Calculated properties

the acid dissociation [Ag(C3H3O4)(H2O)2] ⇌ [Ag(C3H2O4)(H2O)2]⁻ + H⁺ in water (ligand, in any protonation state: malonate) was studied in ωB97M-V/SMD//B3LYP-D4 with no outer waters and a literature proton hydration energy (remark: this method missed its lab check; the method's mean absolute error on like measurements is 4.1 log units), where its acid dissociation exponent at 25 °C equals 7.1 and its standard Gibbs free energy of reaction at 25 °C equals 40.6 kJ mol⁻¹.

Within HSE06-D3(BJ)//r2SCAN+rVV10, the reaction Mn* + 2 Cl* + SMe2(g) → Mn vacancy + MnCl2(SMe2)(g) at a top Mn atom (originally bonded to 5 Cl) on (10-14) MnCl2 surface (lateral cell area of 1.58 nm²) (remark: not checked against measurements) is found to have a ΔE_rxn per atom removed (overall reaction) of 2.07 eV.

Within BEEF-vdW on rev-vdW-DF2 geometries, an ordered monolayer of the amine C10H6F17N (R-NH2 → RNH2*, R = 1H,1H,2H,2H-perfluorodecyl) on clean copper (100) surface (molecules packed at 2.63 per nm², 1 to a cell) (remark: this kind of calculation missed its lab check; such changes were mostly too negative) is found to have a Φ_coated − Φ_uncoated of -0.89 eV.

Within HSE06 ΔSCF on r2SCAN+rVV10 geometries, a C atom (in C2H3O2, which has no bond to the surface; bonded to 2 O and C) of reacted acetic acid (split into C2H3O2 (with no bond to the surface) and H (on N)) on AlN(10-10), with one NH2 on each top Al and one H on each top N (coverage 1.08 per nm²) (remark: its lab check passed, but had no case like this; other products may be lower) is found to have a BE(C 1s) relative to E_vac of the surface prior to adsorption (single-line experimental calibration) of 292.25 eV.

Within rev-vdW-DF2, an ordered monolayer of the thiol C11H25NS (R-SH → RS* + H*, R = 11-aminoundecyl, H* on a surface anion) on bare (001)-oriented monoclinic HfO2 surface (molecules packed at 2.53 per nm², 2 to a cell) (remark: this kind of calculation missed its lab check; such tilts were far too large) is found to have an average inclination of the tails to the substrate normal of 62.5 deg.

Si–Ge oxidation by H2O2(aq) in SiGe modeled as the SiF3-Ge(SiH3)3 cluster (3 additional explicit water molecules, 1 M etchant, stepwise oxidation) was studied in ωB97M-V/SMD//B3LYP-D4 (remark: this method missed its lab check), where its E_elec(RC) rel. to isolated reactants equals -28.8 kJ mol⁻¹, its electronic energy of TS1 (Si–O bond formation and H transfer) relative to the separated reactants equals -24.4 kJ mol⁻¹, its relative electronic energy of the adduct intermediate (separated reactants set to zero) equals -35.9 kJ mol⁻¹, its relative electronic energy of TS2 (Ge-O forming, Si-Ge breaking, O-O breaking, H transfer) vs. separated reactants equals -2.3 kJ mol⁻¹ and its ΔE_elec of the product complex vs. separated reactants equals -492.3 kJ mol⁻¹.

an O vacancy near the interface of SiO2-on-Si(001) (structure model 2) (1.4 Å into the Si from interface 1, total charge 0, reaction: Si-Si + HCl → Si-Cl + H-Si) was studied in r2SCAN + transition-state theory with a kT/h prefactor (remark: one path at one site in one model; may include a change elsewhere in the stack; not checked against measurements), where its base-10 logarithm of the zero-point-corrected forward rate in s⁻¹ at 125 °C equals -2.8, its base-10 logarithm of the zero-point-corrected forward rate in s⁻¹ at 400 °C equals 3.8, its log10 of the reverse-reaction rate per second with zero-point vibrational energy correction, 125 °C equals -2.9 and its log10 of the reverse-reaction rate per second with zero-point vibrational energy correction, 400 °C equals 3.8.

Within ωB97X-D3(BJ), the abstraction reaction Cu(dmap)2 + OH -> Cu(CH3N(CH2)CH2CH(CH3)O)(dmap) + H2O (gas phase) (dmap: 1-dimethylamino-2-propoxide) is found to have a ΔS_rxn at 298 K and 1 bar of 3.7 J/(mol K) and a zero-point vibrational energy contribution to the heat of reaction of 2.3 kJ mol⁻¹.

Within DD-PBE0 on HSE06 geometries, a Nb-on-Si substitution in 4H-SiC (4H polytype, charge -1, spin 1, on the quasi-cubic site of Si, about C3v symmetry, nucleus: Si with 4 C at 1.88 to 1.90 Å, 4.52 Å from the atom with the most spin, mean of 3 alike) is found to have an atomic spin population (Voronoi partitioning) of 0.002 electrons.

Within HSE06, C on N's site next to a vacancy of N in beta-Si3N4 in P63/m (on the N site with 3 Si neighbours at a mean 1.74 Å and the N site with 3 Si neighbours at a mean 1.74 Å, net spin 0 μB at charge -2 and 1 μB at charge -3) (remark: the pair isn't bound at some charges; such energies were too low in their lab check) is found to have an E_abs for electron photoemission to the conduction band from q = -3 (vertical) of 1.07 eV and a vertical transition energy for radiative hole capture, initial charge state -3 of 4.69 eV.

gaseous MoO2S (name: dioxosulfidomolybdenum) was studied in binary-encounter-Bethe (BEB) theory on G0W0 levels//ωB97X-D3(BJ) (remark: not checked against measurements), where its total ionization cross section at an incident electron energy of 10 eV equals 0.0189 Å², its total ionization cross section at an incident electron energy of 12 eV equals 0.595 Å², its total ionization cross section at an incident electron energy of 15 eV equals 2.05 Å², its total ionization cross section at an incident electron energy of 20 eV equals 4.69 Å², its total ionization cross section at an incident electron energy of 30 eV equals 8.16 Å² and its total ionization cross section at an incident electron energy of 50 eV equals 10.9 Å².

a Pca2_1 ZrO2 (100) slab in vacuum (6 cation layers) (polar axis c, 1×2 cell, bare, doped with 2 N for O and 1 O vacancy per 51 Å² cell, dopants in the middle layers) was studied in r2SCAN+rVV10 (remark: not checked against measurements; the doped film is only metastable), where its average bond-vector distortion on doping, cation layer 1 from the surface, two-face average equals 0.16 Å, its average bond-vector distortion on doping, cation layer 2 from the surface, two-face average equals 0.22 Å and its average bond-vector distortion on doping, cation layer 3 from the surface, two-face average equals 0.24 Å.

An O atom (bonded to 1 Ga and 2 Zn; 2.99 Å from the defect) at an O vacancy with one H 2.2 Å away (charge -1; as H on metal; the missing O was bonded to 2 Ga and 1 Zn; the metals nearest to the vacant site are Ga at 1.6 Å, Zn at 1.7 Å, Ga at 2.7 Å, Zn at 3.1 Å and Zn at 3.2 Å) in amorphous phase of In-Ga-Zn-O with 1:1:2 cation stoichiometry was studied in r²SCAN (remark: such values missed their lab check; a learned potential made the glass; metals trap two of the electrons, and in HSE06 such forms are almost never as stable as charge +1; includes a lasting rearrangement of the glass), where its ¹⁷O NMR quadrupolar coupling parameter C_Q equals 4.82 MHz and its η (EFG) equals 0.31.

A Zn atom (neighbours O at 1.94, 2.01, 2.08 and 2.10 Å; nearest metal Zn at 2.89 Å; 5.36 Å from the defect) at an O vacancy holding one H (charge 0; as H on metal; the missing O was bonded to 3 In; nearest metals In at 2.1 Å, In at 2.2 Å, In at 2.8 Å, In at 3.5 Å and Zn at 3.6 Å) in a-In-Zn-O (cation ratio In:Zn = 1:5) was studied in HSE06 on r2SCAN geometries (remark: not checked against measurements; a learned potential made the glass; it may ionize in a larger cell; the isotropic part lacks core polarization; this form is never the stable one in HSE06), where its zinc-67 isotropic hyperfine constant equals 11.9 MHz, its principal ⁶⁷Zn HFCC (smallest in magnitude) equals 11.2 MHz, its zinc-67 principal hyperfine parameter A of intermediate magnitude equals 11.6 MHz and its principal value of A(⁶⁷Zn) with the largest magnitude equals 12.8 MHz.

The etch step (*O)SiF2(CH3) + HF(g) + NH3(g) → *OH + NH3(g) + SiF3(CH3)(g) (HF breaking the last Si-O back bond, with NH3 as the proton's relay) on α-cristobalite SiO2(101) surface with 4.9 single silanols/nm² (periodic slab with a lateral area of 1.63 nm²) was studied in r2SCAN+rVV10 (remark: the saddle covers only a later part of the step; so low a frequency is only rough), where its TS imaginary frequency (lower bound) equals 108 cm⁻¹.

Within r²SCAN, K at an interstitial site in sinoite (Si2N2O) (at the global minimum of its migration energy profile) (remark: not checked against measurements) is found to have a minimum eigenvalue of the elastic dipole tensor P(q = +1), electron chemical potential at the VBM (positive for a defect that expands the host) of 5.4 eV, a middle principal elastic dipole moment at charge +1, Fermi level at VBM (sign convention: positive expands the crystal) of 6.5 eV and a P_max(q = +1, E_F = E_VBM), largest eigenvalue of the elastic dipole tensor (positive = expansion) of 12.3 eV.

a single Al adatom at a densely packed step edge of Au(100) was studied in RPBE (remark: the same calculation in r2SCAN+rVV10 missed its lab check on metal adatoms; a lower site may have been missed), where its adatom adsorption energy at the lower step edge, referenced to the isolated atom (negative if bound) equals -3.826 eV.

The H-Al pair (H_{i}–Al_{La}) in hexagonal La2O3 in P-3m1 (charge 0, spin 1/2, about C1 symmetry, nucleus: La with 7 O at 2.33 to 2.76 Å, 6.75 Å from the atom with the most spin) was studied in HSE06 (remark: this charge is never the stable one; the cell is far too small for this state; the isotropic part lacks core polarization), where its smallest-magnitude principal value of the HFC tensor A(¹³⁹La) equals 20.4 MHz, its ¹³⁹La A-tensor principal component (intermediate in magnitude) equals 21.4 MHz and its ¹³⁹La A-tensor principal component (largest in magnitude) equals 21.7 MHz.

A Ga atom (with a share of the trapped electrons; neighbours O at 1.87, 1.89 and 1.90 Å; nearest metal Ga at 2.60 Å; 1.55 Å from the defect) at an O vacancy with one H 2.1 Å away (charge -1; as H on metal; the missing O was bonded to 1 In and 2 Ga; the metals nearest to the vacant site are Ga at 1.6 Å, Ga at 1.6 Å, In at 2.3 Å, Ga at 3.5 Å and Ga at 3.8 Å) in amorphous phase of In-Ga-Zn-O with 2:3:1 cation stoichiometry was studied in HSE06 on r2SCAN geometries (remark: such values missed their lab check; a learned potential made the glass; metals trap two of the electrons, and in HSE06 such forms are almost never as stable as charge +1), where its ⁷¹Ga quadrupole coupling constant (C_Q) equals -7.9 MHz and its η (EFG) equals 0.58.

Within DD-RSH-CAM, a K-on-Dy substitution in cubic Dy2O3 (8a site, CN = 6 (O), d_avg = 2.28 Å) (remark: a charge may not be stable) is found to have a ZPL position for electron capture by a center of charge -1 of 4.47 eV, a Franck-Condon shift d_FC for capture of an electron by a center of charge -1 of 1.34 eV, a mean phonon energy of the q → q − 1 electron-capture transition with q = -1 of 44 meV, a HR factor S, lower limit (e⁻ capture, charge state -1) of 30.1, a classical electron capture barrier ΔE_b (initial charge -1) of 1.84 eV and a vertical emission energy for radiative electron capture by the -1 state of 3.13 eV.

Within PBEsol, randomly placed Zn atoms on Ir sites in Ir in Fm-3m (5.8 per 100 lattice sites) is found to have a root-mean-square displacement of atoms from their ideal lattice positions of 0.01 Å and a maximum principal strain of any cell against the equal-volume ideal crystal, uncertainty up to 2 percentage points of 0.0 %.

the reaction Si2H6* → 2 SiH3* on Si-terminated NbSi2(10-12) precovered with 5.2 I per nm² (1.53 nm² cell) was studied in optB88-vdW//rev-vdW-DF2 (remark: the same calculation in rev-vdW-DF2 missed its lab check on clean surfaces' barriers; the layer rearranges into a higher form than its reference, and a lower one may exist; any barrier to entering the layer is left out; no saddle, and the path may rise further), where its maximum energy along the proposed reaction path, relative to the gas-phase reactant equals 1.12 eV.

Within optB88-vdW//rev-vdW-DF2, Si2Cl6 adsorbed on Si-terminated CoSi2(111) precovered with 2.7 Me-amd per nm² (1.49 nm² cell, Me-amd: N,N'-dimethylacetamidinate) (remark: the same calculation in rev-vdW-DF2 missed its lab check on clean surfaces; the layer has a lower arrangement that the search missed; the clean surface's cell may differ in width) is found to have an adsorption energy difference from the bare surface (positive if weaker) of -0.14 eV.

the ligand exchange reaction [Pt(NH2OH)(H2O)3]²⁺ + NH2OH → [Pt(NH2OH)2(H2O)2]²⁺ + H2O in water (ligand, in any protonation state: hydroxylamine) was studied in r2SCAN-D4/SMD//B3LYP-D4 with no outer waters (remark: the same calculation in ωB97M-V/SMD missed its lab check; the method's mean absolute error on like measurements is 10.1 log units), where its log₁₀ K_bind (25 °C) equals 13.4.

Within HSE06 + one-dimensional multiphonon theory, the H-vacancy pair (H_{i}–V_{Ga}) in monoclinic Ga2O3 (Ga site type: 4 × O at mean 1.84 Å, spin polarization 1 μB at q = +1 and 2 μB at q = 0, metastable minimum used for q = +1) (remark: may be a broken-symmetry spin state; one charge is never the lowest (negative U); the spin is unsure; the host also self-traps holes; other routes probably dominate; such values missed their lab check badly, and real capture can be far faster) is found to have a direct nonradiative multiphonon hole capture cross section at T = 300 K, initial charge state 0 of 6.6e-18 cm², a direct nonradiative multiphonon hole capture cross section at T = 150 K, initial charge state 0 of 9.8e-18 cm², a direct nonradiative multiphonon hole capture cross section at T = 450 K, initial charge state 0 of 5e-18 cm², a C_p (300 K, direct multiphonon capture, defect charge q = 0 before capture) of 4e-11 cm³/s and an activation energy of the hole capture cross section near 300 K for charge state 0 of -0.02 eV.

The reaction O-H* + O-GaMe2* → (O)2GaMe* + CH4 (later ligand exchange; following O-H* + GaMe3 → O-GaMe2* + CH4; the grafted Ga is bonded to one O and one OH of the surface) on Si(100)-2×1 slab with one OH on every dimer atom on one side of the row and one H on every dimer atom on the other (periodic cell with a 1.18 nm² cross section) was studied in transition-state theory on HSE06-D3(BJ)//r2SCAN+rVV10 with a CCSD(T) cluster correction (remark: r2SCAN+rVV10 missed its lab check on barriers), where its lg(k/s⁻¹) for passage through the transition state at 100 °C equals -3.3, its lg(k/s⁻¹) for passage through the transition state at 200 °C equals 0.0, its lg(k/s⁻¹) for passage through the transition state at 300 °C equals 2.2 and its lg(k/s⁻¹) for passage through the transition state at 400 °C equals 3.7.

Within HSE06, a Mn-on-B substitution in c-BN (charge -1, spin 5/2, about Td symmetry, nucleus: N with 4 B at 1.54 to 1.57 Å, 3.99 Å from the atom with the most spin, mean of 12 alike) is found to have a site-projected net spin of p character (PAW sphere) of 0.005 electrons.

C at an interstitial site in tetragonal RuO2 in P4_2/mnm (in equilibrium with CH4 and H2 at 1 bar each, compound phases excluded) was studied in r²SCAN (remark: not checked against measurements; run without spin, though r2SCAN would give the crystal moments), where its base-10 logarithm of the solid solubility of carbon at 100 °C in atoms per matrix atom equals -43.2, its base-10 logarithm of the solid solubility of carbon at 400 °C in atoms per matrix atom equals -21.8 and its base-10 logarithm of the solid solubility of carbon at 800 °C in atoms per matrix atom equals -11.6.

the scission of the Si-N bond of Si(NH2)2(OH)-NH2 (a Si3N4 model cluster) by H2F3⁻ in aqueous solution (microsolvated by 3 extra waters, 1 mol/L etchant, associative route) was studied in ωB97M-V/SMD//B3LYP-D4 (remark: this method missed its lab check; ωB97M-V's Si-N barriers are far below those from measured etch rates), where its Gibbs energy of activation at 25 °C taken as the largest increase from the reactants or any preceding minimum on or off the reaction path equals 26.4 kJ mol⁻¹ and its log₁₀(k_TST/s⁻¹) per bond (25 °C, [etchant] = 1 M) equals 8.2.

A metal with a share of the trapped electrons at an O vacancy holding one H (charge -1; with two electrons trapped on metals) in amorphous phase of In-Ga-Zn-O with 5:1:6 cation stoichiometry was studied in LAK on r2SCAN geometries (remark: such values missed their lab check; a learned potential made the glass; most sites may ionize in a larger cell; most sites are probably less stable than at charge +1), where its zinc-67 quadrupolar coupling magnitude C_Q averaged across 11 sites where the atom is zinc equals 18.6 MHz, its smallest absolute ⁶⁷Zn NQCC (C_Q) of 11 sites with Zn in that position equals 7.7 MHz, its greatest magnitude of C_Q = e²qQ/h for ⁶⁷Zn among 11 sites where the species is Zn equals 34.3 MHz, its 1σ dispersion in the magnitude of C_Q (e²qQ/h) for ⁶⁷Zn over 11 zinc sites equals 9.0 MHz, its arithmetic mean of the unsigned ⁷¹Ga quadrupole couplings C_Q (eQV_zz/h) at 5 such gallium sites equals 27.9 MHz and its smallest magnitude of the ⁷¹Ga quadrupole coupling constant C_Q over 5 sites where the metal is Ga equals 12.3 MHz.

the oxidative attack of aqueous H2O2, together with HF, on the Si–Ge bond of the SiGe model cluster Si(OH)3-GeH3 (3 extra explicit H2O, preassociated etchant at 1 mol/L, multistep oxidation) was studied in r2SCAN-D4/SMD//B3LYP-D4 (remark: this method missed its lab check), where its free energy of the pre-reaction complex with respect to the isolated reactants at 25 °C equals 5.7 kJ mol⁻¹, its free energy ΔG of the reaction intermediate referenced to infinitely separated reactants (adduct, 25 °C) equals 50.5 kJ mol⁻¹, its ΔG_rel(TS2) vs. separated reactants, Ge-O making, Si-Ge and O-O breaking, 3 H transfers, 25 °C equals 48.7 kJ mol⁻¹ and its relative Gibbs energy of the post-reaction complex (25 °C, separated reactants as zero) equals -475.5 kJ mol⁻¹.

P21/c HfO2 with 12.5% of the cations replaced by Ti (film constrained in plane to the (111) net of the polar phase, biaxially strained by -2%, own lowest-energy orientation, alloy modeled by one Hf28Ti4O64 SQS) was studied in r²SCAN (remark: not checked against measurements; the monoclinic phase is strongly distorted), where its total energy relative to the ferroelectric orthorhombic (Pca2_1) film equals -26.9 meV per formula unit.